Calculated properties

Calculations on Ti3O (space group P312, #149) with DFT-r2SCAN yield a misfit strain for the best symmetry-preserving match to 4H-SiC(0001) of 3.9 %, a minimum coincidence cell area A_min on 4H-SiC(0001) for a misfit of at most 2% of 156 Å², an epitaxial strain on 4H-SiC(0001) at the optimal symmetry-conserving simple lattice match of 3.9 % and an in-plane strain for the closest simple match to a 4H-SiC(0001) substrate of 3.9 %.

Calculations on Sc3AlO6 (space group R3, #146) with DFT-r2SCAN yield a misfit strain for the best symmetry-preserving match to 4H-SiC(0001) of 2.6 %, a minimum coincidence cell area A_min on 4H-SiC(0001) for a misfit of at most 2% of 197 Å², an epitaxial strain on 4H-SiC(0001) at the optimal symmetry-conserving simple lattice match of 2.6 % and an in-plane strain for the closest simple match to a 4H-SiC(0001) substrate of 2.6 %.

With DFT-r2SCAN, we obtain for Ca2Pb3O8 (space group R-3m, #166) a misfit strain for the best symmetry-preserving match to 4H-SiC(0001) of 5.9 %, a minimum coincidence cell area A_min on 4H-SiC(0001) for a misfit of at most 2% of 246 Å², an epitaxial strain on 4H-SiC(0001) at the optimal symmetry-conserving simple lattice match of 5.9 % and an in-plane strain for the closest simple match to a 4H-SiC(0001) substrate of 5.9 %.